Calculated properties

When a neutral Cs vacancy in CsKNa2Te2 [P4mm] (24-atom cell) is calculated with HSE06 hybrid DFT (remark: doubtful), the total magnetic moment per cell is 1 μ_B.

When a neutral Ca vacancy (VCa) in barium calcium phosphide (BaCa$_2$P$_2$) [P$\bar{3}$m1] (45-atom simulation cell) is calculated with DFT (PBEsol), the total magnetic moment per cell is 2 μ_B and the maximum local spin moment is 0.265 μ_B.

We ran DFT (PBEsol) on a neutral F vacancy in IrAlF6 [R-3] (32-atom cell) and found that its total magnetic moment per cell is 1 μ_B and its maximum local spin moment is 0.506 μ_B.

We ran TASK on Te at the Al position (TeAl) (13-fold site) in iron aluminum silicide (Fe$_3$Al$_2$Si$_3$) [P$\bar{1}$] (1/8 substitution) (remark: doubtful) and found that its total magnetic moment per cell is 3 μ_B and its maximum local spin moment is 1.363 μ_B.